First-principles data

| formula | symmetry | case | method | remark | EA [eV] |
|---|---|---|---|---|---|
| orthorhombic lunar caustic (AgNO$_{3}$) | P2$_{1}$2$_{1}$2 | (001) slab, 15.3 Å thin film | HSEsol | - | 3.79 |
| AlSCl | - | sheet | DFT-r2SCAN | doubtful | 4.14 |
| triclinic KHSe$_{3}$(100) | P$\bar{1}$ | 6.3 Å thin film | DFT (LDA) | - | 3.78 |
| monoclinic CdClI | P2$_{1}$/m | two-dimensional crystal, 2L | HISS | - | 3.26 |
| TiPtSe$_{4}$ | - | two-dimensional crystal | vdW-DF-cx | - | 4.82 |
| Hf2Zr2SnS10 | C2/m | sheet, 1 layer | r2SCAN+D3(BJ) | - | 5.48 |
| orthorhombic Rb$_{2}$TlBr$_{3}$(100) | Immm | 9.5 Å thin film | HSE12 | - | 1.15 |
| monoclinic TiGeTe$_{6}$ | C2/m | two-dimensional crystal, 2L | optB86b-vdW | - | 4.57 |
| monoclinic NaSbS2 | C2/c | (001) surface, 8.5 Å film | DFT-PBEsol | - | 4.17 |
| Ba$_{4}$PbAt$_{4}$ | - | (001) thin film, around 11 Å in thickness, indices relative to the ordered structure's axes, outermost At exchanged for Br | DFT-r2SCAN | - | 2.15 |
| trigonal dilithium hexafluorozirconate (Li$_{2}$ZrF$_{6}$) | P$\bar{3}$1m | (10$\bar{1}$1) slab, 12.6 Å thin film | SOGGA | - | 3.16 |
| monoclinic HfGeN$_{2}$O(010) | Cc | 6.2 Å thin film | DFT-HSE06 | doubtful: the cells may differ in a second way, such as a distortion that only some of them made, so their differences needn't come from the stated change | 3.14 |
| KNa2CrO4 | I-42m | (100) surface, 14.4 Å film | r2SCAN+rVV10 | - | 3.75 |
| Sc2Se3 | R-3m | sheet, 2 layers | sX-LDA | - | 5.06 |
| monoclinic SrTcO$_{3}$(100) | C2/m | 12.2 Å thin film | SOGGA | - | 2.89 |
| monoclinic ordered In$_{2}$S$_{1.5}$Se$_{1.5}$(100) | C2 | 4.9 Å thin film | DFT-r2SCAN | - | 5.19 |
| trigonal ScCuSe$_{2}$(11$\bar{2}$0) | P3m1 | 11.7 Å thin film | DFT-PBEsol | - | 3.92 |
| rhombohedral BeCd$_{2}$ZnS$_{4}$(11$\bar{2}$0) | R3m | 7.7 Å thin film | DFT-HSE06 | - | 3.55 |
| Ti2Fe3Sb2 | R3m | (11-20) surface, 10.4 Å film | DFT-HSE06 | - | 3.76 |
| orthorhombic ZrTi$_{2}$GeO$_{8}$(100) | Cmm2 | 9.7 Å thin film | DFT (LDA) | - | 6.56 |
| orthorhombic GaAlBAs$_{3}$(100) | Imm2 | 7.5 Å thin film | r2SCAN+D3(BJ) | - | 4.55 |
| antifluorite Rb2O | Fm-3m | (110) surface, 14.2 Å film | TM | - | 1.41 |
| monoclinic Ta$_{2}$Se$_{3}$(110) | P2$_{1}$/m | 8.9 Å thin film | GAM | - | 3.51 |
| tetragonal Pb$_{4}$SnSSe$_{4}$(100) | I4/m | 14.3 Å thin film | N12-SX | - | 3.54 |